First-principles data

When CuIn2AsSe2 (I-4m2, No. 119) is calculated with r2SCAN+D3(BJ) (remark: doubtful: it includes the strain energy of another functional's geometry), the ΔE_f is -0.47 eV/atom.
When TiTaNbRu3 (P4mm) is calculated with DFT-r2SCAN, the ΔE_f is -0.50 eV/atom.
We ran PET-OMAD-S (machine-learned potential) on KCu3Se2 (P-3m1, No. 164) and found that its ΔE_f is -0.36 eV/atom.
When A15 Ti3Pd is calculated with r2SCAN+rVV10 (remark: doubtful: it includes the strain energy of another functional's geometry), the ΔE_f is -0.35 eV/atom.
We ran DFT-r2SCAN on Cd4Hg2Se2TeS3 (C2, No. 5) and found that its ΔE_f is -0.56 eV/atom.
We ran rev-vdW-DF2 on Heusler Pd2InMg and found that its ΔE_f is -0.63 eV/atom.
When Mg2TaO3 (C2/m) is calculated with LAK (remark: doubtful: it includes the strain energy of another functional's geometry), the ΔE_f is -2.18 eV/atom.
We ran SCAN on Ag2Al2Se3Te (C2, No. 5) (remark: doubtful: it includes the strain energy of another functional's geometry) and found that its ΔE_f is -0.62 eV/atom.
We ran DFT-PBEsol on HfMnAu4 (P4/mmm, No. 123) and found that its ΔE_f is -0.32 eV/atom.
When InAl2GaSb4 (I-4, No. 82) is calculated with mBEEF, the ΔE_f is -0.24 eV/atom.
When BaPtAl6 (P4/mmm, No. 123) is calculated with DFT-HSE06 (remark: doubtful: it includes the strain energy of another functional's geometry), the ΔE_f is -0.56 eV/atom.
We ran BEEF-vdW on HfZr2Cu (P4/mmm, No. 123) and found that its ΔE_f is -0.10 eV/atom.
When CeAu2Cd (Fm-3m, No. 225) is calculated with rev-vdW-DF2 (remark: doubtful: it includes the strain energy of another functional's geometry), the ΔE_f is -0.58 eV/atom.
When MgThN2 (Pmmn, No. 59) is calculated with DFT-HSE06, the ΔE_f is -1.28 eV/atom.
We ran MS-B86bl on Na3AuSe2 (R-3c, No. 167) and found that its ΔE_f is -0.92 eV/atom.
We ran MS-PBEl on Cu2HgGeS2Te2 (Fmm2) (remark: doubtful: it includes the strain energy of another functional's geometry) and found that its ΔE_f is -0.12 eV/atom.